Computed values

| crystal | system | method | remark | result |
|---|---|---|---|---|
| gas-phase protolysis Rh(EtCp)(chd) + HCOOH → Rh(HCOO)(chd) + EtCpH | EtCpH: 1-ethylcyclopentadiene, chd: 1,3-cyclohexadiene | transition-state theory with Eckart tunneling on ωB97M-V//ωB97X-D3(BJ) | this method missed its lab check on rates | log10 of the bimolecular rate constant in cm³/(molecule·s) at 100 °C (high-pressure limit) -31.2; log10 of the bimolecular rate constant in cm³/(molecule·s) at 200 °C (high-pressure limit) -27.8; log10 of the bimolecular rate constant in cm³/(molecule·s) at 300 °C (high-pressure limit) -25.6; log10 of the bimolecular rate constant in cm³/(molecule·s) at 400 °C (high-pressure limit) -24.0 |
| Ir(hfac)(CO)2 + HCl → IrH(hfac)Cl(CO)2 (gas phase, oxidative addition) | hfac: hexafluoroacetylacetonate | transition-state theory with Eckart tunneling on ωB97M-V//ωB97X-D3(BJ) | this method missed its lab check on rates; may be far slower at low pressure | log10 of the bimolecular rate constant in cm³/(molecule·s) at 100 °C (high-pressure limit) -24.7; log10 of the bimolecular rate constant in cm³/(molecule·s) at 200 °C (high-pressure limit) -22.2; log10 of the bimolecular rate constant in cm³/(molecule·s) at 300 °C (high-pressure limit) -20.6; log10 of the bimolecular rate constant in cm³/(molecule·s) at 400 °C (high-pressure limit) -19.4 |
| protonolysis reaction B(CH3)2(OH)(g) + H2O(g) → B(CH3)(OH)2(g) + CH4(g) | - | transition-state theory with Eckart tunneling on PBE0-D3(BJ)//ωB97X-D3(BJ) | the same calculation in ωB97M-V missed its lab check on rates | log10 of the bimolecular rate constant in cm³/(molecule·s) at 100 °C (high-pressure limit) -29.3; log10 of the bimolecular rate constant in cm³/(molecule·s) at 200 °C (high-pressure limit) -26.1; log10 of the bimolecular rate constant in cm³/(molecule·s) at 300 °C (high-pressure limit) -23.9; log10 of the bimolecular rate constant in cm³/(molecule·s) at 400 °C (high-pressure limit) -22.3 |
| the gas-phase abstraction IrCl(CO)3 + SiH3 → Ir(CO)3 + SiH3Cl | - | transition-state theory with Eckart tunneling on ωB97M-V//ωB97X-D3(BJ) | not checked against measurements; in ωB97M-V at 300 °C it's limited by collisions, so only an upper bound; overstated, as the saddle lies below the reactants; strong spin-orbit coupling is left out | log10 of the bimolecular rate constant in cm³/(molecule·s) at 100 °C (high-pressure limit) -9.4; log10 of the bimolecular rate constant in cm³/(molecule·s) at 200 °C (high-pressure limit) -9.3; log10 of the bimolecular rate constant in cm³/(molecule·s) at 300 °C (high-pressure limit) -9.5; log10 of the bimolecular rate constant in cm³/(molecule·s) at 400 °C (high-pressure limit) -9.9 |
| gas-phase formation of SiCl3F and SiHF3 from SiHCl3 and SiF4 via ligand exchange | - | transition-state theory with Eckart tunneling on r2SCAN-D4//ωB97X-D3(BJ) | not checked against measurements | log10 of the bimolecular rate constant in cm³/(molecule·s) at 100 °C (high-pressure limit) -39.5; log10 of the bimolecular rate constant in cm³/(molecule·s) at 200 °C (high-pressure limit) -34.2; log10 of the bimolecular rate constant in cm³/(molecule·s) at 300 °C (high-pressure limit) -30.7; log10 of the bimolecular rate constant in cm³/(molecule·s) at 400 °C (high-pressure limit) -28.2 |
| protonolysis reaction RuF5(g) + CH3OH(g) → Ru(CH3O)F4(g) + HF(g) | - | transition-state theory with Eckart tunneling on CCSD(T)//ωB97X-D3(BJ) | the same calculation in ωB97M-V missed its lab check on rates; in ωB97M-V at 300 °C it's limited by collisions, so only an upper bound; overstated, as the saddle lies below the reactants; its basis overbinds saddles with such heavy atoms, so the barrier is probably too low | log10 of the bimolecular rate constant in cm³/(molecule·s) at 100 °C (high-pressure limit) -9.4; log10 of the bimolecular rate constant in cm³/(molecule·s) at 200 °C (high-pressure limit) -9.3; log10 of the bimolecular rate constant in cm³/(molecule·s) at 300 °C (high-pressure limit) -9.3; log10 of the bimolecular rate constant in cm³/(molecule·s) at 400 °C (high-pressure limit) -9.3 |
| protonolysis reaction GeH4(g) + CH3CH2OH(g) → GeH3OCH2CH3(g) + H2(g) | - | transition-state theory with Eckart tunneling on PBE0-D3(BJ)//ωB97X-D3(BJ) | the same calculation in ωB97M-V missed its lab check on rates | log10 of the bimolecular rate constant in cm³/(molecule·s) at 100 °C (high-pressure limit) -35.9; log10 of the bimolecular rate constant in cm³/(molecule·s) at 200 °C (high-pressure limit) -31.2; log10 of the bimolecular rate constant in cm³/(molecule·s) at 300 °C (high-pressure limit) -28.0; log10 of the bimolecular rate constant in cm³/(molecule·s) at 400 °C (high-pressure limit) -25.7 |
| HI oxidative addition at Ir(Me-amd)(CO)2 forming IrH(Me-amd)I(CO)2 in the gas phase | Me-amd: N,N'-dimethylacetamidinate | transition-state theory with Eckart tunneling on ωB97M-V//ωB97X-D3(BJ) | this method missed its lab check on rates; overstated, as the saddle lies below the reactants; may be far slower at low pressure | log10 of the bimolecular rate constant in cm³/(molecule·s) at 100 °C (high-pressure limit) -14.5; log10 of the bimolecular rate constant in cm³/(molecule·s) at 200 °C (high-pressure limit) -14.5; log10 of the bimolecular rate constant in cm³/(molecule·s) at 300 °C (high-pressure limit) -14.4; log10 of the bimolecular rate constant in cm³/(molecule·s) at 400 °C (high-pressure limit) -14.3 |
| gas-phase reaction MoCp2 + B(OH)(OSiH3)2 → MoH(OB(OSiH3)2)Cp2 | second reactant: a molecular model of boron's hydroxyl; surface modeled: silica | transition-state theory with Eckart tunneling on r2SCAN-D4//ωB97X-D3(BJ) | not checked against measurements; needs a change of spin, so may be far slower; another path, which needs no crossing of spins, may set the rate | log10 of the high-pressure-limit rate constant (cm³ molecule⁻¹ s⁻¹) for the singlet pathway at 100 °C -19.4; log10 of the high-pressure-limit rate constant (cm³ molecule⁻¹ s⁻¹) for the singlet pathway at 200 °C -18.8; log10 of the high-pressure-limit rate constant (cm³ molecule⁻¹ s⁻¹) for the singlet pathway at 300 °C -18.4; log10 of the high-pressure-limit rate constant (cm³ molecule⁻¹ s⁻¹) for the singlet pathway at 400 °C -18.0 |
| gas-phase formation of PtH(CH3)(CO)2 and AlH2(CH3) from Pt(CH3)2(CO)2 and AlH3 via ligand exchange | - | transition-state theory with Eckart tunneling on CCSD(T)//ωB97X-D3(BJ) | not checked against measurements; a lower saddle may exist; overstated, as the saddle lies below the reactants; its basis overbinds saddles with such heavy atoms, so the barrier is probably too low | log10 of the bimolecular rate constant in cm³/(molecule·s) at 100 °C (high-pressure limit) -10.5; log10 of the bimolecular rate constant in cm³/(molecule·s) at 200 °C (high-pressure limit) -11.2; log10 of the bimolecular rate constant in cm³/(molecule·s) at 300 °C (high-pressure limit) -11.6; log10 of the bimolecular rate constant in cm³/(molecule·s) at 400 °C (high-pressure limit) -11.9 |
| the gas-phase ligand exchange HfF4 + SiCl4 → HfClF3 + SiCl3F | - | transition-state theory with Eckart tunneling on PBE0-D3(BJ)//ωB97X-D3(BJ) | not checked against measurements; part of the path wasn't followed, so the barrier may be higher | log10 of the bimolecular rate constant in cm³/(molecule·s) at 100 °C (high-pressure limit) -21.9; log10 of the bimolecular rate constant in cm³/(molecule·s) at 200 °C (high-pressure limit) -20.3; log10 of the bimolecular rate constant in cm³/(molecule·s) at 300 °C (high-pressure limit) -19.3; log10 of the bimolecular rate constant in cm³/(molecule·s) at 400 °C (high-pressure limit) -18.6 |
| homogeneous gas reaction in which RhCl3 oxidatively adds PH3 to afford RhH(PH2)Cl3 | - | transition-state theory with Eckart tunneling on r2SCAN-D4//ωB97X-D3(BJ) | the same calculation in ωB97M-V missed its lab check on rates; a ground state's spin is unsure; spin-contaminated; a lower saddle may exist; overstated, as the saddle lies below the reactants; may be far slower at low pressure; the pair may be trapped as a complex | log10 of the bimolecular rate constant in cm³/(molecule·s) at 100 °C (high-pressure limit) -9.4; log10 of the bimolecular rate constant in cm³/(molecule·s) at 200 °C (high-pressure limit) -9.4; log10 of the bimolecular rate constant in cm³/(molecule·s) at 300 °C (high-pressure limit) -9.4; log10 of the bimolecular rate constant in cm³/(molecule·s) at 400 °C (high-pressure limit) -9.6 |
| gas-phase reaction MoCp2 + C6H5OH → MoH(OC6H5)Cp2 | second reactant: a molecular model of a phenolic hydroxyl; surface modeled: an oxidised carbon mask, or a resist | transition-state theory with Eckart tunneling on PW6B95-D3(BJ)//ωB97X-D3(BJ) | not checked against measurements; needs a change of spin, so may be far slower; another path, which needs no crossing of spins, may set the rate | log10 of the high-pressure-limit rate constant (cm³ molecule⁻¹ s⁻¹) for the singlet pathway at 100 °C -20.2; log10 of the high-pressure-limit rate constant (cm³ molecule⁻¹ s⁻¹) for the singlet pathway at 200 °C -19.4; log10 of the high-pressure-limit rate constant (cm³ molecule⁻¹ s⁻¹) for the singlet pathway at 300 °C -18.9; log10 of the high-pressure-limit rate constant (cm³ molecule⁻¹ s⁻¹) for the singlet pathway at 400 °C -18.4 |
| the gas-phase oxidative addition Cu(acac) + N2H4 → Cu(acac)(NH2)2 | acac: acetylacetonate | transition-state theory with Eckart tunneling on PBE0-D3(BJ)//ωB97X-D3(BJ) | the same calculation in ωB97M-V missed its lab check on rates; spin-contaminated; may be far slower at low pressure; the pair may be trapped as a complex | log10 of the bimolecular rate constant in cm³/(molecule·s) at 100 °C (high-pressure limit) -19.0; log10 of the bimolecular rate constant in cm³/(molecule·s) at 200 °C (high-pressure limit) -17.9; log10 of the bimolecular rate constant in cm³/(molecule·s) at 300 °C (high-pressure limit) -17.2; log10 of the bimolecular rate constant in cm³/(molecule·s) at 400 °C (high-pressure limit) -16.7 |
| protonolysis reaction GeH(OH)3(g) + H2O(g) → Ge(OH)4(g) + H2(g) | - | transition-state theory with Eckart tunneling on CCSD(T)//ωB97X-D3(BJ) | the same calculation in ωB97M-V missed its lab check on rates; its basis overbinds saddles with such heavy atoms, so the barrier is probably too low | log10 of the bimolecular rate constant in cm³/(molecule·s) at 100 °C (high-pressure limit) -36.2; log10 of the bimolecular rate constant in cm³/(molecule·s) at 200 °C (high-pressure limit) -31.7; log10 of the bimolecular rate constant in cm³/(molecule·s) at 300 °C (high-pressure limit) -28.7; log10 of the bimolecular rate constant in cm³/(molecule·s) at 400 °C (high-pressure limit) -26.5 |
| homogeneous gas reaction in which RhH(CO)3 oxidatively adds N2H4 to afford RhH(NH2)2(CO)3 | - | transition-state theory with Eckart tunneling on PBE0-D3(BJ)//ωB97X-D3(BJ) | the same calculation in ωB97M-V missed its lab check on rates; spin-contaminated; may be far slower at low pressure | log10 of the bimolecular rate constant in cm³/(molecule·s) at 100 °C (high-pressure limit) -44.3; log10 of the bimolecular rate constant in cm³/(molecule·s) at 200 °C (high-pressure limit) -37.6; log10 of the bimolecular rate constant in cm³/(molecule·s) at 300 °C (high-pressure limit) -33.3; log10 of the bimolecular rate constant in cm³/(molecule·s) at 400 °C (high-pressure limit) -30.2 |
| gas-phase protolysis Pt(CH3)2(cod) + (CH3)2NNH2 → Pt(CH3N(CH3)NH)(CH3)(cod) + CH4 | cod: 1,5-cyclooctadiene | transition-state theory with Eckart tunneling on PBE0-D3(BJ)//ωB97X-D3(BJ) | the same calculation in ωB97M-V missed its lab check on rates | log10 of the bimolecular rate constant in cm³/(molecule·s) at 100 °C (high-pressure limit) -33.3; log10 of the bimolecular rate constant in cm³/(molecule·s) at 200 °C (high-pressure limit) -29.9; log10 of the bimolecular rate constant in cm³/(molecule·s) at 300 °C (high-pressure limit) -27.6; log10 of the bimolecular rate constant in cm³/(molecule·s) at 400 °C (high-pressure limit) -25.9 |
| the gas-phase protolysis Ga(CH3O)2(CH3) + CH3OH → Ga(CH3O)3 + CH4 | - | transition-state theory with Eckart tunneling on PBE0-D3(BJ)//ωB97X-D3(BJ) | the same calculation in ωB97M-V missed its lab check on rates | log10 of the bimolecular rate constant in cm³/(molecule·s) at 100 °C (high-pressure limit) -22.6; log10 of the bimolecular rate constant in cm³/(molecule·s) at 200 °C (high-pressure limit) -21.1; log10 of the bimolecular rate constant in cm³/(molecule·s) at 300 °C (high-pressure limit) -20.0; log10 of the bimolecular rate constant in cm³/(molecule·s) at 400 °C (high-pressure limit) -19.1 |
| gas-phase formation of SiH2ClCH3 and SiH3CH3 from SiHCl(CH3)2 and SiH4 via ligand exchange | - | transition-state theory with Eckart tunneling on ωB97M-V//ωB97X-D3(BJ) | not checked against measurements | log10 of the bimolecular rate constant in cm³/(molecule·s) at 100 °C (high-pressure limit) -52.7; log10 of the bimolecular rate constant in cm³/(molecule·s) at 200 °C (high-pressure limit) -44.5; log10 of the bimolecular rate constant in cm³/(molecule·s) at 300 °C (high-pressure limit) -39.2; log10 of the bimolecular rate constant in cm³/(molecule·s) at 400 °C (high-pressure limit) -35.4 |
| addition reaction VOCl3 + SiH2Cl2 → V(SiH2ClO)Cl4 in the gas phase | - | transition-state theory with Eckart tunneling on CCSD(T)//ωB97X-D3(BJ) | not checked against measurements; may be far slower at low pressure; its basis overbinds saddles with such heavy atoms, so the barrier is probably too low | log10 of the bimolecular rate constant in cm³/(molecule·s) at 100 °C (high-pressure limit) -33.4; log10 of the bimolecular rate constant in cm³/(molecule·s) at 200 °C (high-pressure limit) -29.5; log10 of the bimolecular rate constant in cm³/(molecule·s) at 300 °C (high-pressure limit) -26.9; log10 of the bimolecular rate constant in cm³/(molecule·s) at 400 °C (high-pressure limit) -25.1 |
| the gas-phase protolysis Ti(CH3O)2F2 + CH3OH → Ti(CH3O)3F + HF | - | transition-state theory with Eckart tunneling on CCSD(T)//ωB97X-D3(BJ) | the same calculation in ωB97M-V missed its lab check on rates; its basis overbinds saddles with such heavy atoms, so the barrier is probably too low | log10 of the bimolecular rate constant in cm³/(molecule·s) at 100 °C (high-pressure limit) -17.2; log10 of the bimolecular rate constant in cm³/(molecule·s) at 200 °C (high-pressure limit) -16.7; log10 of the bimolecular rate constant in cm³/(molecule·s) at 300 °C (high-pressure limit) -16.4; log10 of the bimolecular rate constant in cm³/(molecule·s) at 400 °C (high-pressure limit) -16.1 |
| protonolysis reaction SiCl3NH2(g) + NH3(g) → SiCl2(NH2)2(g) + HCl(g) | - | transition-state theory with Eckart tunneling on PW6B95-D3(BJ)//ωB97X-D3(BJ) | the same calculation in ωB97M-V missed its lab check on rates | log10 of the bimolecular rate constant in cm³/(molecule·s) at 100 °C (high-pressure limit) -19.6; log10 of the bimolecular rate constant in cm³/(molecule·s) at 200 °C (high-pressure limit) -18.5; log10 of the bimolecular rate constant in cm³/(molecule·s) at 300 °C (high-pressure limit) -17.7; log10 of the bimolecular rate constant in cm³/(molecule·s) at 400 °C (high-pressure limit) -17.1 |
| protonolysis reaction Sn(OH)3Cl(g) + H2O(g) → Sn(OH)4(g) + HCl(g) | - | transition-state theory with Eckart tunneling on PBE0-D3(BJ)//ωB97X-D3(BJ) | the same calculation in ωB97M-V missed its lab check on rates | log10 of the bimolecular rate constant in cm³/(molecule·s) at 100 °C (high-pressure limit) -19.4; log10 of the bimolecular rate constant in cm³/(molecule·s) at 200 °C (high-pressure limit) -18.2; log10 of the bimolecular rate constant in cm³/(molecule·s) at 300 °C (high-pressure limit) -17.5; log10 of the bimolecular rate constant in cm³/(molecule·s) at 400 °C (high-pressure limit) -17.0 |
| the gas-phase protolysis GaF3 + CH3SH → Ga(CH3S)F2 + HF | - | transition-state theory with Eckart tunneling on ωB97M-V//ωB97X-D3(BJ) | this method missed its lab check on rates; overstated, as the saddle lies below the reactants | log10 of the bimolecular rate constant in cm³/(molecule·s) at 100 °C (high-pressure limit) -9.5; log10 of the bimolecular rate constant in cm³/(molecule·s) at 200 °C (high-pressure limit) -9.8; log10 of the bimolecular rate constant in cm³/(molecule·s) at 300 °C (high-pressure limit) -10.3; log10 of the bimolecular rate constant in cm³/(molecule·s) at 400 °C (high-pressure limit) -10.8 |